{"compound": "iodine trifluoride (IF3)", "space_group": "Pnma", "method": "r2SCAN+rVV10", "formation energy from the elements [eV atom⁻¹]": -1.4}